When the point defect I_i in Hg2CdTe2S [Cmc2_1, #36] is calculated with r2SCAN+rVV10, the excess volume of the cell with one added I atom over the pristine cell is 40.4 Å^3 and the net spin moment change of the simulation cell after inserting one iodine atom is 0.00 Bohr magnetons.